We ran DFT (r2SCAN) on Ti at the Σ11(113)[1-10] STGB in bcc Mo (taking the place of molybdenum atoms, 1.01 solute atoms per square nanometre) and found that its shortest Ti–Mo interatomic distance is 2.68 Å, its Bader-analysis charge state of the titanium solute (negative = electrons gained) is 1.31 e and its grain boundary expansion relative to the clean boundary, measured along the boundary normal is 0.01 Å.